DFT results

Task: estimate the r²SCAN result for a nearest-neighbor Ba_Hf–F_O pair in monoclinic hafnium(IV) oxide (remark: the host may rearrange around Ba_Hf–F_O(+1); the host may rearrange around Ba_Hf(0)).
Answer: binding energy (positive if they attract) (Ba_Hf(0) + F_O(+1) → Ba_Hf–F_O(+1)) 0.63 eV